DFT results

HfScB4 (P6/mmm) (superlattice with a 1 + 1 repeat) was studied in r2SCAN meta-GGA, where its ab-plane electron-phonon resistivity at room temperature equals 7.176 micro-ohm cm, its total EPC strength λ equals 0.269 and its mean free path l_e of conduction electrons at room temperature equals 17.76 nm. In5Ga2P5As2 (R3m) (2 GPa) was studied in GGA-PBEsol (remark: without LO-TO splitting), where its top zone-centre optical mode equals 371 1/cm. W3Zn (Pm-3n) was studied in HSE06 hybrid DFT, where its ΔH_f equals 0.3 eV/atom. Within N12-SX, CaAlBiO (P63mc) is found to have a computed energy band gap of 1.6 eV. Within rev-vdW-DF2, MgBi2O6 (P-31m) is found to have an incompressibility of 103 GPa. Within r2SCAN meta-GGA, Ta2Nb2Pt (Cm) is found to have a DOS near E_F (about ±0.2 eV) of 0.759 states/eV per atom. Within PBEsol+SOC, Ba2MnZn2As2O2 (I4/mmm) is found to have a DOS near E_F (about ±0.2 eV) of 0.266 states/eV per atom, a highest spin moment of any atom of 4.200 Bohr magnetons and a maximum absolute local orbital moment of 0.003 Bohr magnetons. Within HSEsol, CuAl4GaO8 (R3m) (remark: without LO-TO splitting) is found to have a top zone-centre optical mode of 817 1/cm. BaAl2AuZn (I4mm) was studied in PET-MAD-S 1.6 (machine-learned potential), where its minimum optical phonon frequency ω_min at the Γ point (imaginary modes negative) equals 79.36 1/cm. Within DFT-LDA, CrAu3 (Pm-3m) is found to have a volume of 16 Å³ per atom. Within r²SCAN+SOC, ScCdNi4 (F-43m) (under uniaxial strain of +2% in the [001] direction) is found to have a DOS near E_F (about ±0.2 eV) of 0.639 states/eV per atom, an energy difference ΔE with respect to the unstrained lattice of 2.718 meV per atom and an axial stress under uniaxial loading (tensile positive) of 3.270 GPa. ordered Ga0.25Al0.75As0.5Sb0.5 (P3m1) (shear strain of +2.25% between the [0001] and [11-20] directions) was studied in r2SCAN meta-GGA, where its energy difference ΔE with respect to the unstrained lattice equals 1.216 meV per atom and its tangential stress equals 0.664 GPa. Within GW (G₀W₀@LDA), GeSi2 (P-3m1) (-1.5% biaxial strain parallel to (0001)) is found to have a computed energy band gap of 0.8 eV. NaSc2BiO6 (R3) was studied in optPBE-vdW, where its minimum optical phonon frequency ω_min at the Γ point (imaginary modes negative) equals 142.8 1/cm. Cs2Ag2ThS4 (C2/m) was studied in mTASK, where its conduction-band effective mass equals 0.94 mₑ. Within PET-OMat-S (machine-learned potential), CsRb3Au2HCl (Pm) is found to have a transverse sound velocity v_t of the polycrystalline aggregate of 1.136 km/s and a θ_D^el of 109.6 K.